Task: estimate the PBEsol result for Hf3In3IrPd (P-6) (+2% biaxial strain in the (11-20) plane).
Answer: average volume per atom 19.9 Å³ per atom

Task: estimate the PBEsol+DMFT result for AlMn5 (Cmmm).
Answer: largest long-lived d-shell local moment in the paramagnetic state 2.642 μ_B and largest unscreened (instantaneous) d-shell local moment 3.037 μ_B

Task: estimate the PBEsol result for BaHfNbO6Pb (P4/nmm).
Answer: average volume per atom 13.7 Å³ per atom

Q: What does HISS give for vanadium monoselenide (VSe) (P63/mmc) (+2.4% biaxial strain in the (10-10) plane, other dimensions held) (remark: not the ground state)?
A: The calculated energy gap is 2.64 eV.

Task: estimate the HSE06 result for Zn4In2AsPN8 (Pm).
Answer: calculated energy gap 2.60 eV

Task: estimate the LDA result for Au5Zr3 (P4/mmm) (remark: doubtful: it includes the strain energy of another functional's geometry).
Answer: formation energy -0.64 eV per atom

Task: estimate the PBEsol+D3 result for F6GeLiRb (P312).
Answer: lowest zone-centre optic mode frequency (negative when imaginary) 62.62 cm-1

Task: estimate the r2SCAN result for Al10Cu2NbTaTi2 (I4/mmm).
Answer: DOS within ~0.4 eV of EF 0.618 states/eV per atom, shear modulus (VRH average) 76.95 GPa, Young's modulus E in the Hill approximation 190.5 GPa, C11 301.7 GPa, C12 27.24 GPa and C13 60.04 GPa

Task: estimate the r2SCAN result for CoGe8IrPd2 (C2) (at 3 GPa).
Answer: average volume per atom 15.9 Å³ per atom

Task: estimate the PBEsol result for Co2PtW (I-4m2) (spins alternating (001) planes).
Answer: average volume per atom 12.6 Å³ per atom

Task: estimate the LDA result for GaMgTi2 (I-4m2).
Answer: formation energy -0.09 eV per atom

Task: estimate the HSE06+D3 result for Br2Cl2NaTl (Cm).
Answer: calculated energy gap 2.87 eV

Q: What does optB88-vdW give for Al3FePd2 (P4/mmm)?
A: The DOS within ~0.2 eV of EF is 0.459 states/eV per atom.

Task: estimate the HSE06+D3 result for C2H6Hg (P21/c).
Answer: lattice parameter a 4.039 Å, cell parameter along the b axis 7.866 Å, c 7.309 Å, crystallographic density Dx 3.783 g/cm3, average nearest-neighbor distance ⟨dNN⟩ 1.204 Å and conventional unit cell angle β 119.3 degrees

Q: What does rev-vdW-DF2 give for thionyl chloride (SOCl2) (P21/c) (at 1 GPa) (remark: doubtful)?
A: The hole eff. mass (directional harmonic avg.) is 4.469 m0.

Q: What does EAM (force field) give for Al3Ni2 (I4/mmm) (remark: doubtful: it relaxed to a cell whose proportions differ from the given one's by over 8%)?
A: The average volume per atom is 12.2 Å³ per atom.